First-principles data

Formula, System, Functional, Result
the reactant complex of the gas-phase protolysis MoBr4 + HN(CH3)2 → Mo(N(CH3)2)Br3 + HBr, triplet, ωB97X-D3(BJ), d(Mo–Br) for the bond broken by the reaction 2.39 Å; Mayer bond index of the Mo-Br bond that the reaction cleaves 1.09; d(H–N) for the bond broken by the reaction 1.02 Å; Mayer bond index of the H-N bond that the reaction cleaves 0.94; d(Mo–N) for the bond formed by the reaction 2.31 Å; Mo-N MBO (bond formed on reaction) 0.41
the transition state of the gas-phase protolysis MoO2Br2 + CH3C(O)OH → MoO2(CH3C(O)O)Br + HBr, singlet path, ωB97X-D3(BJ), r_Mo–Br (breaking bond) 3.06 Å; breaking-bond Mo-Br MBO 0.32; r_H–O (breaking bond) 1.65 Å; breaking-bond H-O MBO 0.11; length of the developing molybdenum–oxygen bond 1.93 Å; forming-bond Mo-O Mayer BO 0.66
first-order saddle point along the gas-phase abstraction path from MoBr4 + SiCl3 to MoBr3 + SiBrCl3, quartet path, ωB97X-D3(BJ), r_Mo–Br (breaking bond) 2.49 Å; breaking-bond Mo-Br MBO 0.74; length of the developing silicon–bromine bond 2.44 Å; forming-bond Si-Br Mayer BO 0.68
the transition state of the gas-phase silylation MoBr4 + SiHCl3 → Mo(SiCl3)Br3 + HBr, triplet path, ωB97X-V, r_Mo–Br (breaking bond) 2.67 Å; breaking-bond Mo-Br MBO 0.72; r_H–Si (breaking bond) 1.86 Å; breaking-bond H-Si MBO 0.23; length of the developing molybdenum–silicon bond 2.71 Å; forming-bond Mo-Si Mayer BO 0.68